{"formula": "2D heterostructure zirconium diselenide/MoTeS", "xc": "HSE06 with r2SCAN's spin-orbit shift", "calculated energy gap of MoTeS [eV]": 1.49, "calculated energy gap of ZrSe2 [eV]": 1.08}
{"formula": "SnTi3", "sg": "Pm-3m", "xc": "r²SCAN", "G-modulus [GPa]": 49, "Young modulus [GPa]": 128}